Calculated properties

r2SCAN run on hexagonal InGaO3 (P63/mmc, no. 194) finished: calculated largest Eg near the Fermi energy = 2.221 eV, calculated occupied-unoccupied gap = 2.221 eV; vs observed: InGaO3 (β-Ga2O3 type, C2/m): band gap 3.3 eV (approximate)
PBEsol run on Sc2Cu2Bi (P4/mbm, no. 127), neutral Vac_Cu, 30-atom cell finished: density of states within about 0.4 eV of the Fermi energy = 0.597 states/eV per atom
HSE06 run on CaFe2Al3 (Cmcm, no. 63), neutral N_i, 24-atom cell finished: density of states within about 0.4 eV of the Fermi energy = 0.310 states/eV per atom, DOS spin polarization near EF = -7.93 %, total spin moment ms of the cell = 17.68 μ_B, maximum site-projected spin moment = 2.558 μ_B
PBEsol run on tetragonal BaFe2As2(101), 7.5 Å film finished: density of states within about 0.2 eV of the Fermi energy = 0.797 states/eV per atom, DOS spin polarization near EF = -29.95 %, maximum site-projected spin moment = 1.862 μ_B
optPBE-vdW run on LaIrSn3(100) (I4mm, no. 107), 11.9 Å film finished: density of states within about 0.2 eV of the Fermi energy = 0.409 states/eV per atom
HSE06 run on LaPdZnGa2 (I-4m2), (100) surface, 4.3 Å film finished: calculated bandgap energy = 0.00 eV
mBEEF run on Cu2Sb2S5 (C2/m, no. 12), 2D form, 1 layer finished: work function Φ = 6.19 eV
SOGGA run on Mg4PdAu2(0001) (R-3m, no. 166), 14.6 Å film finished: calculated bandgap energy = 0.00 eV
HSE12s run on NbTi2Mo2S10 (Cm, no. 8), neutral Vac_Ti (site 2 of 2), 30-atom cell (remark: doubtful: the cell, or its vacuum, may be too small for this result) finished: density of states within about 0.4 eV of the Fermi energy = 0.242 states/eV per atom
r2SCAN run on Nb2Mo16C9 (C2, no. 5), middle pair finished: closest separation of the Nb atom pair = 4.133 angstrom
HSE06 run on Sr2ZnO3 (Immm, no. 71) finished: calculated bandgap energy = 2.35 eV
r2SCAN run on Ca3Mg2Ag (C2/m, no. 12), neutral Mg_Ca (next to 3 Ag, 6 Ca and 5 Mg), 36-atom cell finished: mean radial shift ⟨Δr⟩ of the defect's first neighbours (negative if inward) = -0.097 angstrom, maximum host-atom displacement = 0.306 angstrom
r2SCAN run on Mg2Sc3GaO8 (Cm, no. 8), neutral Vac_Sc (site 3 of 3), 28-atom cell finished: mean radial shift ⟨Δr⟩ of the defect's first neighbours (negative if inward) = 0.251 angstrom, maximum host-atom displacement = 0.376 angstrom
LDA run on Ta3Al (Cmcm, no. 63) finished: density of states within about 0.2 eV of the Fermi energy = 0.527 states/eV per atom
MS0 run on K2CaMgAs2 (P-4m2, no. 115), Sn_As, 1 in 8 (remark: doubtful: it includes the strain energy of another functional's geometry) finished: substitution energy = 2.16 eV
r2SCAN run on Mg3ZnCd2S4Se2 (P1, no. 1) finished: strong-absorption onset (α = 10 μm⁻¹) = 3.927 eV, optical reflectance for 589 nm light = 16.41 %, refractive index at 589 nm = 2.362, 589 nm extinction coefficient = 0.000, refractive index at 193 nm = 2.377, 193 nm extinction coefficient = 1.447